DFT results

AuCuO [Cmme], P = 6 GPa
functional: DFT-r2SCAN
calculated Eg (direct): 0.311 eV

MgSnO2 [P4mm]
functional: PBE+D3(BJ)
remark: doubtful
directional harmonic mean hole mass ⟨1/mh*⟩⁻¹: 1.691 m₀

Li2NbBiO6 [R-3]
functional: DFT-PBE
θD from the mean sound velocity: 517.4 K

In3AlN4 [Cmmm]
functional: PET-MAD-S 1.6 (machine-learned potential)
min. optical phonon freq. at Γ (imag. as negative): 65.53 1/cm

HfSiC2 [P63mc]
functional: GLLB-SC
directional harmonic mean hole mass ⟨1/mh*⟩⁻¹: 0.779 m₀

RuCo2 [P-3m1], constrained to the RuIr2 lattice
functional: AM05
average DOS within approximately ±0.2 eV of the Fermi level: 1.742 states/eV per atom
average electron speed at the Fermi level: 2.621 10⁵ m/s
degree of spin polarisation around EF: -35.32 %
highest spin magnetic moment among all atomic sites: 1.861 μ_B

Ga3AlAs4 [P1], Cm ordering, 42% unlike pairs
functional: AM05
calculated bandgap: 0.60 eV
measured: Ga0.75Al0.25As (alloy, F-43m): band gap = 1.81 eV (film, 300 K, direct, reflectivity)

BiSbSe3, 2D sheet
functional: DFT-PBEsol
conduction band minimum below the vacuum level: 4.99 eV

InGaSe2, 2D sheet
functional: PBE+D3(BJ)
calculated Eg (direct): 1.933 eV

Cs2Cd2I3Br3 [R-3m]
functional: SevenNet-0 (machine-learned potential)
second-order elastic constant C44: 10.76 GPa
isotropic Poisson ratio (VRH): 0.309
speed of sound (longitudinal, polycrystalline): 2.792 km/s
aggregate shear-wave velocity VS: 1.468 km/s
θD from the mean sound velocity: 143.4 K

TiGe2O6 [C2]
functional: DFT-PBEsol
remark: doubtful
avg. NN distance rNN: 1.754 Å
mean bond length between the Ge site and its 4 nearest neighbours: 1.753 Å

Hg2WO4 (mercurous tungstate) [I4/mmm]
functional: DFT-PBEsol
average DOS within approximately ±0.2 eV of the Fermi level: 0.350 states/eV per atom

IrAl3 [P-6m2]
functional: r²SCAN+rVV10
aggregate shear-wave velocity VS: 2.436 km/s
θD from the mean sound velocity: 330.3 K

CaSrSn2O6 [Amm2]
functional: rigid-ion Morse (force field)
ΔE (vs. P4/mmm phase): -0.09 meV/atom

Sr2NiMoO6 (strontium nickel molybdate) [I4/m], ε = +3% along [100], all other strain components zero
functional: DFT-PBEsol
remark: doubtful
effective mass of electrons: 0.66 m₀

Hg3S2Se [I-4m2], constrained to the Cd3S2Se lattice
functional: HSE06+D3(BJ)
calculated Eg (direct): 0.249 eV